Simulation summary

InGaAlAs3 in Cm, No. 8, Cm-type order, 57% pairs of dissimilar atoms | LDA | formation energy from the elements: -0.32 eV per atom
W3MoTe8 in Pm | rev-vdW-DF2 (remark: doubtful: it includes the strain energy of another functional's geometry) | formation energy from the elements: -0.02 eV per atom
Ge2ScGaSe5 in P3m1, No. 156 | LDA (remark: doubtful: it includes the strain energy of another functional's geometry) | formation energy from the elements: -0.67 eV per atom
Pb3GeTe4 in P4/mmm, No. 123 | PBEsol | formation energy from the elements: -0.26 eV per atom
InS in Pnma | PET-OMat-S (machine-learned potential) | formation energy from the elements: -0.41 eV per atom; vs measured: InS (Pnnm): formation enthalpy -133.9 kJ/mol, or -0.6939 eV/atom (298 K)
ZrV6N7 in R-3, No. 148 | r2SCAN | formation energy from the elements: -1.24 eV per atom
Sb2Br2ClI3, sheet | PBE | formation energy from the elements: -0.65 eV per atom
ZrSn4S10 in P-3m1, No. 164 | PET-OMat-S+D3(BJ) (machine-learned potential) | formation energy from the elements: -0.77 eV per atom